Calculated properties

Pd1 S6 Ta2 (space group No. 12), iridium substitutional on tantalum (Ir_Ta), 1 in every 6 substituted; PET-OMat-S (machine-learned potential) (remark: doubtful: it includes the strain energy of another functional's geometry); substitutional energy 3.65 eV
ordered W0.25Mo0.75Se1.75Te0.25 (space group No. 6); rev-vdW-DF2; computed maximum gap around the Fermi energy 0.804 eV; computed E_LUMO − E_HOMO 0.804 eV
Y5Ge6 (space group Cmmm), Si substituting for Ge (9-fold site), 1 in 18; MACE-MPA-0 (machine-learned potential); substitutional energy 0.14 eV
scheelite-type barium tungsten oxide (space group No. 88), scandium substitutional on barium (Sc_Ba), 1 in every 8 substituted; DFT-PBEsol (remark: doubtful: the cell isn't fully relaxed); computed maximum gap around the Fermi energy 3.816 eV; computed E_LUMO − E_HOMO 0.133 eV
Ba1 Mn1 O8 S2 (space group No. 148); DFT-HSE06; computed maximum gap around the Fermi energy 6.310 eV; computed E_LUMO − E_HOMO 6.310 eV; largest local magnetic moment (spin contribution) 4.514 μ_B
Al3 Ti2(110) (space group No. 83), film 13.3 angstroms in thickness; EAM (force field); surface energy per unit area 1.50 J m⁻²
Co3 Fe5 Pd2(101) (space group No. 123), film 10.8 angstroms in thickness; DFT-PBEsol (remark: doubtful: the result may have an error that comes from the set-up or the analysis); largest local magnetic moment (spin contribution) 3.051 μ_B
Al1 V3 (space group No. 65), neutral aluminum vacancy (Vac_Al), simulation box of 36 atoms; DFT-PBEsol; electronic DOS in a window of about ±0.4 eV centered on the Fermi energy 1.200 states/eV per atom
distrontium divanadate(110) (space group No. 12), film 17.6 angstroms in thickness; DFT-PBEsol; electron affinity 3.05 eV
Ba1 P3 Zn3 (space group No. 223), neutral phosphorus on the zinc site (P_Zn), relative to the pure elements, supercell of 28 atoms; DFT-r2SCAN; E_form 0.60 eV
Sc2Pd3Sn2 (space group R3m), (11-20) surface, 11.3 Å film; DFT (LDA); electronic DOS in a window of about ±0.2 eV centered on the Fermi energy 0.681 states/eV per atom
In1 S4 Sc6 (space group No. 11), neutral scandium vacancy (V_Sc) (6-fold site), simulation box of 44 atoms; DFT-HSE06; electronic DOS in a window of about ±0.4 eV centered on the Fermi energy 0.402 states/eV per atom